Calculated properties

Si, Sb_Si, defect charge +1, concentration 1e20 cm⁻³, carrier-phonon scattering not included / r²SCAN + T-matrix and Boltzmann transport (remark: this method missed its lab check on dopants that give free carriers) / average phonon-defect relaxation rate 1/τ at 1 THz, force-constant change only: 0.0031 ns⁻¹ / average phonon-defect relaxation rate 1/τ at 1.5 THz, force-constant change only: 0.019 ns⁻¹ / average phonon-defect relaxation rate 1/τ at 2 THz, force-constant change only: 0.079 ns⁻¹ / average phonon-defect relaxation rate 1/τ at 3 THz, force-constant change only: 1.1 ns⁻¹ / average phonon-defect relaxation rate 1/τ at 4 THz, force-constant change only: 12 ns⁻¹ / average phonon-defect relaxation rate 1/τ at 6 THz, force-constant change only: 11 ns⁻¹